## ordered In0.4Ga0.4Al0.2As (Cm, monoclinic)
GGA-PBE results
mean distance from As to its 4 nearest neighbours: 2.565 Å

## As2Ga3In2N3 (C2, monoclinic)
GGA-PBEsol results
mean distance from As to its 4 nearest neighbours: 2.461 Å
mean distance from N to its 4 nearest neighbours: 2.090 Å

## AsNa3S2Se2 (P21, monoclinic)
GGA-PBEsol results
mean distance from As to its 4 nearest neighbours: 2.270 Å

## As3Ga2In4P3 (P1, triclinic)
r²SCAN results
mean distance from As to its 4 nearest neighbours: 2.577 Å